Relaxed structures from a DFT study of an ordered monolayer of the alkyne C8H6 (Ge-H* + R-C≡CH → Ge-CH=CHR*, R = phenyl) on Ge(111), with one H on each top Ge atom

They can include metastable forms, forms that only their symmetry keeps from distorting, and reference structures, such as a clean host or a free molecule. Many lattices were held, and may come from another functional. Learned potentials proposed many of the starting structures, and made any amorphous part.

A slab (16 C, 18 Ge and 18 H atoms), relaxed in rev-vdW-DF2 with the first 9 atoms held:
52
Lattice="-5.9999 3.464 0 -5.9999 -3.464 0 0 0 36" pbc="T T F"
H -8 0 1
H -4 0 1
H 0 0 1
Ge -8 0 2.541
Ge -4 0 2.541
Ge 0 0 2.541
Ge -6 -1.155 3.358
Ge -2 -1.155 3.358
Ge -4 2.309 3.358
Ge -6.007 -1.159 5.811
Ge -2.001 -1.148 5.818
Ge -3.995 2.305 5.819
Ge -4.004 -2.309 6.64
Ge -6.002 1.148 6.64
Ge -7.997 -2.307 6.688
Ge -10 1.139 9.092
Ge -6.009 1.134 9.092
Ge -1.979 1.138 9.166
Ge -8.007 0.002 9.948
Ge -4.008 -0.017 9.902
Ge -5.97 3.416 9.949
H -4.03 -0.021 11.466
C -8.139 0.197 11.886
C -5.916 3.29 11.9
H -5.54 -1.591 12.225
H -8.523 -1.83 12.318
H -8.05 1.225 12.265
H -6.066 2.292 12.334
C -5.698 -2.571 12.694
C -8.424 -0.816 12.728
C -5.674 -2.533 14.157
C -8.601 -0.748 14.181
H -5.366 -0.396 14.173
H -2.921 0.585 14.321
H -8.327 1.396 14.398
H -5.993 2.274 14.498
C -5.503 -1.29 14.791
C -8.494 0.448 14.918
C -2.842 1.522 14.884
C -5.87 3.257 14.962
C -5.539 -1.18 16.179
C -8.6 0.439 16.303
C -2.946 1.514 16.273
C -5.909 3.367 16.347
H -5.424 -0.2 16.648
H -3.111 0.569 16.798
H -8.517 1.378 16.857
C -5.746 -2.315 16.962
C -8.82 -0.761 16.989
H -6.062 2.473 16.957
H -5.788 -2.231 18.051
H -8.897 -0.762 18.08

A slab (16 C, 18 Ge and 18 H atoms), relaxed in rev-vdW-DF2 with the first 9 atoms held:
52
Lattice="-5.9999 3.464 0 -5.9999 -3.464 0 0 0 36" pbc="T T F"
H -8 0 1
H -4 0 1
H 0 0 1
Ge -8 0 2.541
Ge -4 0 2.541
Ge 0 0 2.541
Ge -6 -1.155 3.358
Ge -2 -1.155 3.358
Ge -4 2.309 3.358
Ge -9.991 -1.152 5.816
Ge -6 -1.163 5.812
Ge -2.006 -1.148 5.813
Ge -6.004 1.153 6.613
Ge -7.996 -2.309 6.678
Ge -3.999 -2.307 6.664
Ge -8.019 -2.286 9.149
Ge -4.026 -2.306 9.127
Ge -6.029 1.17 9.052
Ge -8.008 0.03 9.947
Ge -4.047 0.029 9.889
Ge -0.033 -0.01 9.939
H -4.096 0.092 11.452
C -7.984 0.111 11.9
C -5.863 3.199 11.864
H -3.635 -2.057 11.977
H -4.933 2.679 12.131
H -7.198 -0.444 12.429
H -1.658 0.598 12.593
C -8.884 0.865 12.564
C -0.726 0.07 12.843
H -4.722 -1.071 13.705
C -9.031 1.081 14.002
H -4.837 1.927 14.071
C -0.523 -0.181 14.275
C -4.071 -1.545 14.447
H -7.365 -0.15 14.64
H -2.185 1.077 14.834
C -5.495 2.454 14.769
C -8.199 0.479 14.963
C -1.364 0.455 15.203
C -4.293 -1.337 15.807
H -5.118 -0.699 16.132
C -5.302 2.302 16.137
C -8.425 0.681 16.319
H -4.492 1.663 16.497
C -1.165 0.307 16.575
C -3.476 -1.964 16.746
C -6.13 2.966 17.048
H -7.769 0.207 17.053
H -1.832 0.817 17.276
H -3.653 -1.816 17.814
H -5.971 2.846 18.122

A slab (16 C, 18 Ge and 18 H atoms), relaxed in rev-vdW-DF2 with the first 9 atoms held:
52
Lattice="-5.9999 3.464 0 -5.9999 -3.464 0 0 0 36" pbc="T T F"
H -8 0 1
H -4 0 1
H 0 0 1
Ge -8 0 2.541
Ge -4 0 2.541
Ge 0 0 2.541
Ge -6 -1.155 3.358
Ge -2 -1.155 3.358
Ge -4 2.309 3.358
Ge -5.998 -1.162 5.822
Ge -2.007 -1.153 5.812
Ge -9.996 -1.149 5.814
Ge -6.001 1.16 6.625
Ge -9.995 1.153 6.682
Ge -2.005 1.152 6.663
Ge -2 1.147 9.126
Ge -6.018 1.175 9.068
Ge -9.987 1.15 9.157
Ge -4.037 0.019 9.899
Ge -11.99 0.004 9.958
Ge -7.966 -0.012 9.955
H -4.12 0.06 11.46
H -2.044 -0.669 11.936
C -7.668 -0.021 11.889
C -0.052 -0.003 11.916
H -6.786 0.555 12.191
C -1.185 -0.367 12.55
H -11.158 0.312 12.471
H -9.278 -1.234 12.558
C -8.381 -0.661 12.837
H -3.439 -1.231 13.646
C -1.458 -0.435 13.984
H -6.061 0.133 14.108
C -8.086 -0.633 14.274
C -2.71 -0.924 14.404
H -5.563 -3.095 14.663
C -6.86 -0.17 14.792
H -4.019 2.018 14.793
C -0.529 -0.043 14.966
C -9.075 -1.051 15.182
C -3.018 -1.038 15.757
H -3.989 -1.436 16.063
C -6.654 -0.094 16.165
C -0.835 -0.163 16.315
H -5.7 0.281 16.545
C -8.869 -0.968 16.558
C -2.078 -0.665 16.717
H -6.103 -3.313 17.065
C -7.66 -0.483 17.055
H -9.656 -1.295 17.243
H -2.311 -0.761 17.781
H -7.494 -0.418 18.134

A slab (16 C, 24 Ge and 20 H atoms), relaxed in rev-vdW-DF2 with the first 12 atoms held:
60
Lattice="-7.9998 0 0 0 -6.9281 0 0 0 36" pbc="T T F"
H -6 -3.464 1
H -2 -3.464 1
H -4 0 1
H 0 0 1
Ge -6 -3.464 2.541
Ge -2 -3.464 2.541
Ge -4 0 2.541
Ge 0 0 2.541
Ge -4 -4.619 3.358
Ge 0 -4.619 3.358
Ge -6 -1.155 3.358
Ge -2 -1.155 3.358
Ge -7.998 -4.626 5.818
Ge -3.999 -4.627 5.821
Ge -6 -1.162 5.818
Ge -1.999 -1.162 5.821
Ge -6 -5.787 6.663
Ge -1.997 -5.784 6.661
Ge -7.998 -2.323 6.665
Ge -4.001 -2.32 6.661
Ge -5.988 -5.798 9.128
Ge -1.994 -5.769 9.122
Ge -4.002 -2.305 9.122
Ge -0.007 -2.333 9.131
Ge -5.994 -3.49 9.923
Ge -0.001 -0.024 9.923
Ge -2.019 -3.465 9.964
Ge -3.977 -0.001 9.963
H -5.984 -3.533 11.485
H -0.012 -0.06 11.485
C -2.055 -3.502 11.922
C -3.957 -0.036 11.919
H -0.306 -4.668 12.118
H -5.696 -1.218 12.096
H -3.132 -6.441 12.42
H -2.894 -2.995 12.414
C -1.125 -4.16 12.645
C -4.889 -0.7 12.633
H -6.613 -2.249 13.944
H -7.447 -5.746 13.971
C -1.088 -4.338 14.101
C -4.951 -0.868 14.089
H -3.321 -6.447 14.597
C -0.143 -5.232 14.642
H -2.704 -2.968 14.594
C -5.918 -1.743 14.622
C -1.971 -3.681 14.981
C -4.072 -0.216 14.977
C -0.091 -5.482 16.014
C -5.996 -1.98 15.995
C -4.153 -0.449 16.347
H -7.356 -6.188 16.407
C -1.915 -3.926 16.35
H -6.75 -2.669 16.382
C -0.981 -4.831 16.872
C -5.111 -1.334 16.861
H -3.463 -6.861 17.019
H -2.609 -3.406 17.015
H -0.947 -5.022 17.947
H -5.168 -1.511 17.938

A slab (16 C, 24 Ge and 20 H atoms), relaxed in rev-vdW-DF2 with the first 12 atoms held:
60
Lattice="3.9999 6.9281 0 -7.9998 0 0 0 0 36" pbc="T T F"
H -4 0 1
H 0 0 1
H -2 3.464 1
H 2 3.464 1
Ge -4 0 2.541
Ge 0 0 2.541
Ge -2 3.464 2.541
Ge 2 3.464 2.541
Ge -4 2.309 3.358
Ge 0 2.309 3.358
Ge -2 5.773 3.358
Ge 2 5.773 3.358
Ge -4.001 2.315 5.819
Ge -0.004 2.307 5.816
Ge -2.004 5.769 5.816
Ge 2.001 5.781 5.819
Ge -6 1.152 6.639
Ge 0.002 4.617 6.639
Ge -2.006 1.159 6.672
Ge -4.005 4.621 6.672
Ge -6.003 1.128 9.091
Ge -1.992 1.138 9.143
Ge -3.996 4.6 9.142
Ge -0.007 4.593 9.092
Ge -6.011 3.431 9.903
Ge -0.007 6.896 9.904
Ge -1.988 3.445 9.954
Ge -3.985 6.908 9.952
H 1.951 3.402 11.466
H -0.047 6.867 11.467
C -7.87 0.076 11.897
C -1.877 3.54 11.899
H 0.446 1.046 12.303
H -2.502 1.563 12.303
H -1.572 4.513 12.306
H -4.513 5.032 12.303
C -2.16 2.516 12.728
C -4.161 5.982 12.727
C -2.085 2.527 14.193
C -4.082 5.994 14.192
H -3.24 0.707 14.36
H -6.859 0.849 14.375
H -5.251 4.183 14.362
H -0.876 4.32 14.379
C -7.388 0.057 14.912
C -2.723 1.499 14.912
C -1.4 3.523 14.915
C -4.726 4.971 14.912
C -7.36 0.033 16.303
C -2.703 1.48 16.305
C -1.375 3.499 16.306
C -4.704 4.952 16.306
H -3.201 0.67 16.844
H -6.82 0.814 16.845
H -5.207 4.146 16.846
H -0.842 4.283 16.85
C -2.03 2.481 17.007
C -4.022 5.949 17.006
H -2.006 2.465 18.1
H -3.995 5.932 18.098

A slab (16 C, 24 Ge and 20 H atoms), relaxed in rev-vdW-DF2 with the first 12 atoms held:
60
Lattice="-7.9998 0 0 0 -6.9281 0 0 0 36" pbc="T T F"
H -6 -3.464 1
H -2 -3.464 1
H -4 0 1
H 0 0 1
Ge -6 -3.464 2.541
Ge -2 -3.464 2.541
Ge -4 0 2.541
Ge 0 0 2.541
Ge -4 -4.619 3.358
Ge 0 -4.619 3.358
Ge -6 -1.155 3.358
Ge -2 -1.155 3.358
Ge -7.994 -4.623 5.82
Ge -3.989 -4.623 5.82
Ge -6.011 -1.158 5.817
Ge -2.008 -1.159 5.822
Ge -5.99 -5.781 6.655
Ge -1.99 -5.783 6.67
Ge -4.013 -2.316 6.662
Ge -0.01 -2.318 6.669
Ge -6.021 -5.812 9.114
Ge -2.015 -5.801 9.138
Ge -4.036 -2.322 9.124
Ge -0.023 -2.33 9.136
Ge -6.029 -3.51 9.924
Ge -2.036 -3.484 9.918
Ge -4.018 -0.023 9.968
Ge -0.014 -0.037 9.971
H -6.027 -3.527 11.488
H -2.049 -3.473 11.481
C -7.763 -6.926 11.91
C -3.803 -0.059 11.911
H -4.229 -2.113 12.126
H -0.45 -4.948 12.152
H -3.492 -6.049 12.39
H -7.305 -0.885 12.368
C -7.973 -5.81 12.637
C -3.885 -1.198 12.627
C -7.62 -5.577 14.041
C -3.547 -1.391 14.04
H -0.727 -3.716 14.107
H -4.527 -3.323 14.116
H -2.444 -6.467 14.295
H -6.4 -0.427 14.311
C -0.09 -4.407 14.67
C -3.948 -2.582 14.679
C -6.8 -6.452 14.78
C -2.796 -0.455 14.777
C -7.76 -4.122 15.995
C -3.624 -2.822 16.013
C -6.466 -6.164 16.101
C -2.465 -0.7 16.106
H -3.95 -3.752 16.488
H -0.14 -3.21 16.461
H -1.863 -6.897 16.653
H -5.816 -6.848 16.652
C -6.947 -5.001 16.715
C -2.88 -1.882 16.731
H -6.682 -4.777 17.751
H -2.61 -2.076 17.772
